DFT results

1. Al2Ti5N3 (space group R-3m), dilute Ir solute: r2SCAN heat of solution of Ir -0.86 eV, heat of solution of Ir at saturation 1.14 eV, change of volume by one atom of Ir -1.7 Å³
2. ScZr3N (space group Pm-3m), dilute Ir solute: r2SCAN heat of solution of Ir -1.28 eV, heat of solution of Ir at saturation 1.05 eV, change of volume by one atom of Ir -11.8 Å³
3. Co6GeB2 (space group Immm), dilute Ir solute: r2SCAN heat of solution of Ir -0.08 eV, heat of solution of Ir at saturation 0.47 eV, change of volume by one atom of Ir 5.2 Å³
4. CaF2-type cobalt disilicide, isolated Ir solute atom: r2SCAN heat of solution of Ir -1.41 eV, heat of solution of Ir at saturation 0.37 eV, change of volume by one atom of Ir 8.1 Å³
5. hafnium zirconium nitride Hf₅ZrN₅ (space group C2/m), isolated Ir solute atom: r2SCAN heat of solution of Ir 2.57 eV, heat of solution of Ir at saturation 4.55 eV, change of volume by one atom of Ir 4.8 Å³